At the PET-OMAD-S (machine-learned potential) level, neutral antisite tungsten on the molybdenum sublattice (14-fold site) in tetragonal Ta3WMo2N4 (space group P4mm) (40-atom supercell, referenced to the pure elements) shows a ΔE_f of 0.35 eV.

According to DFT-PBEsol, indium replacing zirconium in cubic Zr3SnO8 (space group P-43m) (1 of 12 replaced) has a calculated largest spacing between adjacent energy levels near the Fermi level of 3.476 eV and a calculated electronic gap between occupied and empty levels of 0.000 eV.

At the DFT-r2SCAN level, a neutral Rh-on-Ta antisite in TaRh2Ga (space group P4/mmm) (32-atom cell) (remark: doubtful: the result may have an error that comes from the set-up or the analysis) shows a mean outward relaxation of the nearest neighbours around the defect of -0.055 Å.

At the DFT (LDA) level, a (100)-oriented surface of orthorhombic ordered Ga0.2Al0.8P0.2As0.8 (space group Imm2) (8.0 Å thin film) shows an E_vac − E_VBM of 5.56 eV.

At the DFT-HSE06 level, a (010)-oriented surface of monoclinic CeCoC2 (space group Cc) (7.8 Å thin film) shows an E_vac − E_F of 2.90 eV.

At the DFT-r2SCAN level, a neutral tungsten monovacancy (site 1 of 3) in orthorhombic TaW5Mo6 (space group Immm) (24-atom supercell, referenced to the pure elements) shows a ΔE_f of 3.99 eV.

At the SCAN+rVV10 level, hafnium replacing titanium (site 1 of 2) in orthorhombic ordered Zr0.25Ti0.75N (space group Pmmm) (1 of 12 replaced) shows a density of states within about 0.4 eV of the Fermi energy of 0.385 states/eV per atom.

At the optPBE-vdW level, monoclinic ordered W0.2Mo0.8Se2 (space group Cm) (remark: doubtful: it includes the strain energy of another functional's geometry) shows an enthalpy of formation of -0.62 eV/atom.

According to DFT-HSE06, tetragonal CaCoSi (space group P4/nmm) has a density of states within about 0.2 eV of the Fermi energy of 0.388 states/eV per atom.

At the DFT-HSE06 level, H-type lanthanum disilicate shows a calculated largest spacing between adjacent energy levels near the Fermi level of 6.773 eV and a calculated electronic gap between occupied and empty levels of 6.773 eV.

According to DFT-PBEsol, a neutral oxygen monovacancy (next to 3 Si) in orthorhombic ordered Ge0.5Si0.5O2 (space group Pmmm) (48-atom supercell, referenced to the pure elements) has a ΔE_f of 6.45 eV.

At the DFT-HSE06 level, Sb substituting for S (2-fold site) in a sheet of Sn2S3 (1 in 18) (remark: doubtful: it includes the strain energy of another functional's geometry) shows a substitution energy of 1.67 eV.

According to PET-OMat-S (machine-learned potential), silver replacing iridium in cubic V6IrAl (space group Pm-3) (1 of 4 replaced) has a substitution energy of 3.09 eV.

According to DFT-PBEsol, tetragonal Pd3CuIn2 (space group P4/mmm) has a minimum optical phonon frequency ω_min at the Γ point (imaginary modes negative) of 77.78 cm-1.

According to DFT-r2SCAN, ruthenium replacing iridium in hexagonal La2IrGe3 (space group P6/mmm) (1 of 4 replaced) has a lattice parameter a of 8.555 Å, a length of lattice vector c of 4.345 Å, an average of the 3 shortest interatomic distances from the doping site of 2.422 Å and a relative change in volume per atom of -0.039 %.

According to DFT-r2SCAN, the (11-20) surface of MgAlB4 (space group P6/mmm) (7.6 Å film) has a density of states within about 0.2 eV of the Fermi energy of 0.202 states/eV per atom.

According to LAK, tellurium replacing iodine in rhombohedral PbBrI (space group R-3m) (1 of 8 replaced) has a calculated largest spacing between adjacent energy levels near the Fermi level of 1.802 eV and a calculated electronic gap between occupied and empty levels of 0.000 eV.

At the PET-OMat-S (machine-learned potential) level, hexagonal Hf3Ti2Sb3 (space group P63/mcm) shows an elastic modulus C11 of 163.5 GPa, an elastic modulus C12 of 158.9 GPa, an elastic modulus C13 of 54.26 GPa, an elastic modulus C33 of 240.2 GPa and an elastic modulus C44 of -7.82 GPa.

According to DFT (LDA), tetragonal SrZn4Si3 (space group P4/mmm) has a density of states within about 0.4 eV of the Fermi energy of 0.223 states/eV per atom.

According to GFN1-xTB (tight binding), neutral antisite germanium on the silicon sublattice in orthorhombic ordered Sn0.125Ge0.75Si0.125 (space group Amm2) (32 atoms/cell) has a calculated electronic gap between occupied and empty levels of 0.000 eV.

According to DFT-HSE06, trigonal ordered Mg0.5Zn0.5O (space group P3m1) has a V/N of 11.9 Å^3/atom.

According to DFT-HSE06, neutral antisite scandium on the cobalt sublattice in tetragonal Sc4RuCo (space group I422) (24 atoms/cell) has a density of states within about 0.4 eV of the Fermi energy of 0.757 states/eV per atom.

According to r2SCAN+SOC, tetragonal ZrNi4P2 (space group P42/mnm) (remark: doubtful: the average over energy may be far from the value at the Fermi level itself, and can even change the other way) has a density of states within about 0.4 eV of the Fermi energy of 0.680 states/eV per atom.

At the BLYP level, a (001)-oriented surface of monoclinic VB3 (space group C2/m) (5.5 Å thin film) shows an E_vac − E_F of 4.08 eV.